DFT results

crystal, space group, functional, hole eff. mass (directional harmonic avg.) [mₑ]
WSSe, R3m, PBE+D3(BJ), 0.709